r2SCAN predicts that MoNi2Al (P4/mmm) has a ρλ along the c-axis of 10.64 10⁻¹⁶ Ω m². r2SCAN predicts that yttrium titanium silicide (YTiSi) (P4/nmm, tetragonal) has a ρλ along the c-axis of 25.57 10⁻¹⁶ Ω m². PBEsol predicts that intermetallic Au2Ga2Sn (P-3m1, trigonal) has a ρλ along the c-axis of 8.889 10⁻¹⁶ Ω m². r2SCAN predicts that intermetallic Ta2W2Ti (I4mm, tetragonal) has a ρλ along the c-axis of 10.47 10⁻¹⁶ Ω m². PBEsol gives ordered Nb0.2Ta0.8 (I4/mmm, tetragonal) (cell parameters taken from NbW4) a ρλ along the c-axis of 4.402 10⁻¹⁶ Ω m². PBEsol gives intermetallic Y3IrZn2 (P4/mmm, tetragonal) a ρλ along the c-axis of 21.95 10⁻¹⁶ Ω m². PBEsol predicts that intermetallic CuInSn (P6_3mc, hexagonal) (cell parameters taken from AuInSn) has a ρλ along the c-axis of 10.99 10⁻¹⁶ Ω m². r2SCAN predicts that MgLaZnIn2 (I-4m2) has a ρλ along the c-axis of 34.19 10⁻¹⁶ Ω m². r2SCAN predicts that titanium vanadium boride (TiVB4) (P6/mmm, hexagonal) has a ρλ along the c-axis of 10.42 10⁻¹⁶ Ω m². PBEsol predicts that intermetallic TiAg2 (P4/nmm, tetragonal) has a ρλ along the c-axis of 10.04 10⁻¹⁶ Ω m². r2SCAN gives calcium cadmium silicide (CaCdSi) (P4/nmm, tetragonal) (cell parameters taken from CaMgSi) a ρλ along the c-axis of 103.5 10⁻¹⁶ Ω m². r2SCAN gives lanthanum zirconium silver antimonide (LaZrAg2Sb2) (P-3m1, trigonal) a ρλ along the c-axis of 15.12 10⁻¹⁶ Ω m². r2SCAN gives PtNiSi (P42/mmc) a ρλ along the c-axis of 6.665 10⁻¹⁶ Ω m². r2SCAN predicts that aluminum boride (AlB2) (P6/mmm, hexagonal) has a ρλ along the c-axis of 6.816 10⁻¹⁶ Ω m². PBEsol predicts that intermetallic Cu2Al3 (I4/mmm, tetragonal) has a ρλ along the c-axis of 7.705 10⁻¹⁶ Ω m². r2SCAN gives Ti2Mo2GeSi (P4mm) (on the lattice of Ti2V2GeSi) a ρλ along the c-axis of 19.26 10⁻¹⁶ Ω m². r2SCAN gives intermetallic TiPtIn (P6_3/mmc, hexagonal) a ρλ along the c-axis of 5.227 10⁻¹⁶ Ω m². r2SCAN predicts that BaRh2AsP (I4mm, tetragonal) has a ρλ along the c-axis of 18.29 10⁻¹⁶ Ω m². PBEsol gives ordered Sr0.5Ca0.5Si2 (I-4m2, tetragonal) a ρλ along the c-axis of 31.94 10⁻¹⁶ Ω m². PBEsol gives intermetallic TiMoAl (P6_3/mmc, hexagonal) (cell parameters taken from TiNbAl) a ρλ along the c-axis of 16.99 10⁻¹⁶ Ω m². PBEsol predicts that intermetallic RuIr (P3m1, trigonal) has a ρλ along the c-axis of 7.892 10⁻¹⁶ Ω m². r2SCAN predicts that strontium gallium gold nitride (Sr2GaAuN) (P4/mmm, tetragonal) has a ρλ along the c-axis of 18.93 10⁻¹⁶ Ω m². PBEsol predicts that Mg2ZrPt3 (P4/mmm) (on the lattice of Mg2TaPt3) has a ρλ along the c-axis of 11.87 10⁻¹⁶ Ω m². PBEsol predicts that strontium palladium germanide (SrPdGe3) (I4mm, tetragonal) has a ρλ along the c-axis of 20.37 10⁻¹⁶ Ω m². r2SCAN predicts that intermetallic HfZnIn (P6_3/mmc, hexagonal) has a ρλ along the c-axis of 10.78 10⁻¹⁶ Ω m². r2SCAN gives strontium copper silicide (SrCu3Si2) (P6/mmm, hexagonal) (cell parameters taken from SrPt3Si2) a ρλ along the c-axis of 8.802 10⁻¹⁶ Ω m². PBEsol gives intermetallic TaCuNi (P6_3/mmc, hexagonal) a ρλ along the c-axis of 5.858 10⁻¹⁶ Ω m². r2SCAN gives CaPdPtGa2 (I-4m2) (on the lattice of CaPdCuGa2) a ρλ along the c-axis of 14.05 10⁻¹⁶ Ω m². r2SCAN predicts that barium lutetium arsenide (BaLu2As2) (I4/mmm, tetragonal) (cell parameters taken from BaSc2As2) has a ρλ along the c-axis of 18.34 10⁻¹⁶ Ω m². r2SCAN gives intermetallic MgZrAg (P4/nmm, tetragonal) a ρλ along the c-axis of 19.46 10⁻¹⁶ Ω m². r2SCAN gives intermetallic Ti4LiAg (P4/mmm, tetragonal) a ρλ along the c-axis of 17.97 10⁻¹⁶ Ω m². PBEsol gives hafnium germanide (Hf2Ge) (I4/mcm, tetragonal) a ρλ along the c-axis of 10.03 10⁻¹⁶ Ω m².